Computed values

In-Ga-Zn oxide (amorphous, 1:3:6 metal atomic ratio), Zn atom (bonded to 4 O; 3.52 Å from the defect) at interstitial H (charge -1; as a hydroxyl; nearest metals Zn at 2.4 Å, Ga at 2.4 Å, Zn at 2.6 Å, Ga at 2.9 Å and Zn at 3.2 Å) | HSE06 on r²SCAN geometries (remark: such values missed their lab check; a learned potential made the glass; it may ionize in a larger cell; metals trap two of the electrons, and in HSE06 such forms are almost never as stable as charge +1) | ⁶⁷Zn NMR quadrupolar coupling parameter C_Q: 12.4 MHz
amorphous InGaZnO4, Zn atom (bonded to 4 O; 2.51 Å from the defect) at interstitial H (charge +1; as a hydroxyl; nearest metals Zn at 2.3 Å, Zn at 2.4 Å, Zn at 2.5 Å, In at 2.5 Å and In at 2.7 Å) | LAK on r²SCAN geometries (remark: such values missed their lab check; a learned potential made the glass; the sign means little, as η is near 1) | ⁶⁷Zn NMR quadrupolar coupling parameter C_Q: 15.8 MHz
amorphous In-Zn mixed oxide with a molar In-to-Zn ratio of 1:5, Zn atom (bonded to 4 O at 1.93 to 2.00 Å) (the higher in coupling of 2 such), pristine structure from quench run 2 | HSE06 on r²SCAN geometries (remark: such values missed their lab check; a learned potential made the glass) | ⁶⁷Zn NMR quadrupolar coupling parameter C_Q: 15.4 MHz
In-Ga-Zn oxide (amorphous, 1:3:2 metal atomic ratio), Zn atom (bonded to 4 O and 1 H; to 4 O without the defect; 1.84 Å from the defect) at an O vacancy holding one H (charge +1; as H on metal; the missing O was bonded to 2 Ga and 1 Zn; nearest metals Ga at 1.7 Å, Zn at 1.9 Å, Ga at 2.1 Å, Ga at 2.9 Å and In at 3.5 Å) | DFT-r2SCAN (remark: such values missed their lab check; a learned potential made the glass) | ⁶⁷Zn NMR quadrupolar coupling parameter C_Q: 15.5 MHz | electric-field-gradient (EFG) asymmetry η: 0.58
amorphous In-Ga-Zn oxide (In:Ga:Zn = 2:1:1), Zn atom (neighbours O at 1.89, 1.90, 1.95 and 1.98 Å; nearest metal Zn at 2.70 Å; 2.35 Å from the defect) at an O vacancy (charge +2; the missing O was bonded to 2 In and 1 Zn; nearest metals In at 2.2 Å, Zn at 2.4 Å, In at 2.4 Å, In at 3.1 Å and Zn at 3.2 Å) | DFT-r2SCAN (remark: such values missed their lab check; a learned potential made the glass) | ⁶⁷Zn NMR quadrupolar coupling parameter C_Q: -18.3 MHz | electric-field-gradient (EFG) asymmetry η: 0.72
In-Ga-Zn oxide (amorphous, 2:2:1 metal atomic ratio), Zn atom (bonded to 4 O at 1.92 to 2.07 Å), pristine structure from quench run 1 | LAK on r²SCAN geometries (remark: such values missed their lab check; a learned potential made the glass) | ⁶⁷Zn NMR quadrupolar coupling parameter C_Q: 18.5 MHz
In-Ga-Zn oxide (amorphous, 3:1:1 metal atomic ratio), Zn atom (bonded to 5 O at 1.92 to 2.17 Å), pristine structure from quench run 1 | r²SCAN with semicore states (remark: such values missed their lab check; a learned potential made the glass) | ⁶⁷Zn NMR quadrupolar coupling parameter C_Q: 28.5 MHz
amorphous In-Ga-Zn oxide (In:Ga:Zn = 1:1:4), Zn atom (bonded to 4 O; 3.50 Å from the defect) at an O vacancy (charge 0; the missing O was bonded to 1 In, 1 Ga and 1 Zn; nearest metals Ga at 1.4 Å, Zn at 1.5 Å, In at 2.8 Å, Ga at 3.3 Å and Zn at 3.5 Å) | LAK on r²SCAN geometries (remark: such values missed their lab check; a learned potential made the glass; the sign means little, as η is near 1) | ⁶⁷Zn NMR quadrupolar coupling parameter C_Q: 17.4 MHz
In-Ga-Zn oxide (amorphous, 2:1:2 metal atomic ratio), Zn atom (bonded to 4 O; to 5 O without the defect; 3.78 Å from the defect) at interstitial H (charge -1; as a hydroxyl; nearest metals Zn at 2.5 Å, In at 2.7 Å, Ga at 2.7 Å, Ga at 2.9 Å and Ga at 3.0 Å) | LAK on r²SCAN geometries (remark: such values missed their lab check; a learned potential made the glass; it may ionize in a larger cell; metals trap two of the electrons, and in HSE06 such forms are almost never as stable as charge +1; includes a lasting rearrangement of the glass) | ⁶⁷Zn NMR quadrupolar coupling parameter C_Q: 31.0 MHz
amorphous In-Zn oxide (In:Zn = 1:1), Zn atom (bonded to 4 O; 3.40 Å from the defect) at an O vacancy (charge +2; the missing O was bonded to 3 In and 2 Zn; nearest metals In at 2.0 Å, In at 2.4 Å, Zn at 2.5 Å, Zn at 2.7 Å and In at 2.7 Å) | LAK on r²SCAN geometries (remark: such values missed their lab check; a learned potential made the glass) | ⁶⁷Zn NMR quadrupolar coupling parameter C_Q: 25.9 MHz
In-Ga-Zn oxide (amorphous, 5:1:6 metal atomic ratio), Zn atom (bonded to 5 O; 4.00 Å from the defect) at an O vacancy (charge +2; the missing O was bonded to 1 In and 3 Zn; nearest metals Zn at 2.0 Å, In at 2.3 Å, Zn at 2.4 Å, Zn at 2.5 Å and In at 3.6 Å) | DFT-r2SCAN (remark: such values missed their lab check; a learned potential made the glass) | ⁶⁷Zn NMR quadrupolar coupling parameter C_Q: 21.4 MHz | electric-field-gradient (EFG) asymmetry η: 0.34
amorphous In-Ga-Zn oxide (In:Ga:Zn = 1:1:2), Zn atom (bonded to 4 O; 2.85 Å from the defect) at an O vacancy holding one H (charge +1; as H on metal; the missing O was bonded to 1 In and 2 Zn; nearest metals Zn at 1.8 Å, Zn at 1.9 Å, In at 2.8 Å, Zn at 2.8 Å and Zn at 3.3 Å) | HSE06 on r²SCAN geometries (remark: such values missed their lab check; a learned potential made the glass) | ⁶⁷Zn NMR quadrupolar coupling parameter C_Q: -11.3 MHz
amorphous In-Zn mixed oxide with a molar In-to-Zn ratio of 1:3, Zn atom (bonded to 4 O; 2.95 Å from the defect) at an O vacancy holding one H (charge -1; as H on metal; the missing O was bonded to 4 Zn; nearest metals Zn at 1.3 Å, Zn at 1.7 Å, Zn at 1.7 Å, Zn at 2.8 Å and In at 3.3 Å) | HSE06 on r²SCAN geometries (remark: such values missed their lab check; a learned potential made the glass; it may ionize in a larger cell; metals trap two of the electrons, and in HSE06 such forms are almost never as stable as charge +1; includes a lasting rearrangement of the glass; the sign means little, as η is near 1) | ⁶⁷Zn NMR quadrupolar coupling parameter C_Q: -10.6 MHz
amorphous Ga-Zn mixed oxide with a molar Ga-to-Zn ratio of 1:2, Zn atom (bonded to 3 O; to 4 O without the defect; 2.80 Å from the defect) at an O vacancy holding two H (charge +2; as one H on metal and a hydroxyl; the missing O was bonded to 1 Ga and 3 Zn; nearest metals Ga at 1.9 Å, Zn at 1.9 Å, Zn at 2.1 Å, Zn at 2.8 Å and Zn at 3.3 Å) | DFT-r2SCAN (remark: such values missed their lab check; a learned potential made the glass; the sign means little, as η is near 1) | ⁶⁷Zn NMR quadrupolar coupling parameter C_Q: 42.7 MHz | electric-field-gradient (EFG) asymmetry η: 0.96
In-Ga-Zn oxide (amorphous, 4:2:3 metal atomic ratio), Zn atom (bonded to 5 O; 3.08 Å from the defect) at an O vacancy holding one H (charge -1; as H on metal; the missing O was bonded to 2 In and 1 Zn; nearest metals In at 1.7 Å, In at 2.1 Å, Zn at 2.1 Å, In at 3.4 Å and In at 3.5 Å) | DFT-r2SCAN (remark: such values missed their lab check; a learned potential made the glass; metals trap two of the electrons, and in HSE06 such forms are almost never as stable as charge +1) | ⁶⁷Zn NMR quadrupolar coupling parameter C_Q: -12.5 MHz | electric-field-gradient (EFG) asymmetry η: 0.79
In-Ga-Zn oxide (amorphous, 1:4:1 metal atomic ratio), Zn atom (bonded to 4 O; 3.95 Å from the defect) at an O vacancy holding one H (charge -1; as H on metal; the missing O was bonded to 3 Ga; nearest metals Ga at 1.5 Å, Ga at 1.6 Å, Ga at 2.1 Å, Ga at 2.7 Å and Ga at 3.4 Å) | HSE06 on r²SCAN geometries (remark: such values missed their lab check; a learned potential made the glass; metals trap two of the electrons, and in HSE06 such forms are almost never as stable as charge +1) | ⁶⁷Zn NMR quadrupolar coupling parameter C_Q: 25.3 MHz